Calculated properties

## Au5Ag [P4/mmm], V_Au^{0} center (site 3 of 3), 24-site supercell, μ_Ag at the Ag-rich limit
DFT-LDA results
remark: doubtful: it includes the strain energy of another functional's geometry
defect formation energy: 1.14 eV

## NaSr2LaS4 [P2/m], La_Sr^{0} center (site 2 of 2), 32-atom supercell, elemental reference states
MACE-MPA-0 (machine-learned potential) results
defect formation energy: -0.46 eV

## TiIrSi [P31m], neutral Ti-on-Ir antisite, 27-atom cell, from the pure elements
BEEF-vdW results
remark: doubtful: it includes the strain energy of another functional's geometry
defect formation energy: 1.00 eV

## InGa2N2As [P3m1], neutral As vacancy, 24-atom cell, from the pure elements
DFT-LDA results
defect formation energy: 1.40 eV

## Ba2NiTe4O10Cl2 [P-1], V_Cl^{0} center, 38-atom supercell, elemental reference states
DFT (PBEsol) results
defect formation energy: 2.49 eV

## Ga7AlSe6S2 [P3m1], V_Ga^{0} center (site 4 of 7), 48-atom supercell, elemental reference states
rVV10 results
defect formation energy: 2.56 eV

## ordered PbSe0.5Te0.5 [I4_1/amd], Se_Pb^{0} center, 32-atom supercell, elemental reference states
HSE06 hybrid DFT results
remark: doubtful: it includes the strain energy of another functional's geometry
defect formation energy: 2.45 eV

## Hf2Mo4CN5 [C2], V_Hf^{0} center, 36-atom supercell, elemental reference states
HSE06 hybrid DFT results
remark: doubtful: it includes the strain energy of another functional's geometry
defect formation energy: 4.29 eV

## Ca4Sn3GeN8 [R-3m], neutral Ca interstitial, 32-atom cell, from the pure elements
PET-OMat-S (machine-learned potential) results
defect formation energy: 5.02 eV

## HfNbCN [P3m1], V_C^{0} center (next to 6 Nb), 32-atom supercell, elemental reference states
MACE-MPA-0 (machine-learned potential) results
defect formation energy: 0.15 eV

## Ca2BiO4 [Fd-3m], neutral O vacancy, 56-atom cell, from the pure elements
HSE06 hybrid DFT results
remark: doubtful: it includes the strain energy of another functional's geometry
defect formation energy: 0.44 eV

## BaCaGeS4 [P21/m], neutral Ge-on-Ca antisite, 56-atom cell, from the pure elements
r²SCAN+SOC results
remark: doubtful: it includes the strain energy of another functional's geometry
defect formation energy: 4.77 eV

## HfZrTaSi6 [P2], Hf_Ta^{0} center, 36-atom supercell, elemental reference states
DFT (PBEsol) results
defect formation energy: 0.03 eV

## TiRh2Ni [P4/mmm], Ni_Ti^{0} center, 32-atom supercell, elemental reference states
r2SCAN meta-GGA results
defect formation energy: 3.08 eV

## Ga2STe2 [Imm2], S_Te^{0} center, 35-atom supercell, elemental reference states
r2SCAN meta-GGA results
defect formation energy: -0.53 eV

## HfCo2NiSi5 [P3m1], V_Si^{0} center (site 4 of 5), 36-atom supercell, elemental reference states
HSE06 hybrid DFT results
remark: doubtful: it includes the strain energy of another functional's geometry
defect formation energy: 2.67 eV

## Sn3GeSSe7 [P3m1], S_Sn^{0} center (site 3 of 3), 48-atom supercell, elemental reference states
optB88-vdW results
remark: doubtful: it includes the strain energy of another functional's geometry
defect formation energy: 1.80 eV

## CuRh2O4 [Fd-3m], neutral Rh vacancy, 28-atom cell, from the pure elements
r²SCAN+D3(BJ) results
defect formation energy: 1.94 eV

## Y2Zn2In [P4/mbm], neutral C interstitial, 30-atom cell, from the pure elements
PET-MAD-S 1.6 (machine-learned potential) results
defect formation energy: 0.67 eV

## Zr2VNi3 [R-3m], v_Zr^{0} center, 24-atom supercell, elemental reference states
r2SCAN meta-GGA results
defect formation energy: 1.65 eV

## Ge6Si5C [Pm], V_Si^{0} center (site 1 of 5), 72-atom supercell, elemental reference states
r²SCAN+SOC results
remark: doubtful: it includes the strain energy of another functional's geometry
defect formation energy: 2.27 eV

## Ga3AlP2As2 [Pm], Al_Ga^{0} center (site 2 of 3), 32-atom supercell, elemental reference states
SevenNet-l3i5 (machine-learned potential) results
defect formation energy: -0.35 eV

## Ta3Nb5As3P5 [Cm], P_As^{0} center (site 2 of 3), 32-atom supercell, elemental reference states
HSE06 hybrid DFT results
remark: doubtful: it includes the strain energy of another functional's geometry
defect formation energy: -0.54 eV

## PtPd14Bi [Amm2], Pt_Pd^{0} center (site 7 of 7), 32-atom supercell, elemental reference states
r²SCAN+rVV10+SOC results
remark: doubtful: it includes the strain energy of another functional's geometry
defect formation energy: 0.03 eV

## AuGa5Te8 [C2], V_Ga^{0} center (site 4 of 4), 56-atom supercell, elemental reference states
HSE06 hybrid DFT results
remark: doubtful: it includes the strain energy of another functional's geometry
defect formation energy: 2.43 eV

## In3Al3P5Sb [Cm], Sb_In^{0} center (site 1 of 3), 36-atom supercell, elemental reference states
SevenNet-0+D3(BJ) (machine-learned potential) results
defect formation energy: 0.82 eV

## Sr2IrGa2 [C2/m], V_Sr^{0} center (next to 5 Ga and 3 Ir), 30-atom supercell, elemental reference states
PET-OMat-S (machine-learned potential) results
defect formation energy: 1.96 eV

## Ti2VC2 [C2/m], v_C^{0} center (next to 5 Ti and 1 V), 30-atom supercell, elemental reference states
DFT (PBEsol) results
defect formation energy: 2.02 eV

## HfNb2WN2 [P4mm], V_Hf^{0} center, 24-atom supercell, elemental reference states
PET-OMAD-S (machine-learned potential) results
defect formation energy: 3.87 eV

## Cs4Au2AsBi [Amm2], Li_i^{0} center, 32-atom supercell, elemental reference states
HSE06 hybrid DFT results
remark: doubtful: it includes the strain energy of another functional's geometry
defect formation energy: 1.19 eV

## YGaAl6N8 [P-42m], Cu_i^{0} center, 32-atom supercell, elemental reference states
DFT (PBEsol) results
defect formation energy: 5.16 eV

## K2CdSn [Cmcm], Sn_i^{0} center, 32-atom supercell, elemental reference states
DFT (PBEsol) results
defect formation energy: 0.92 eV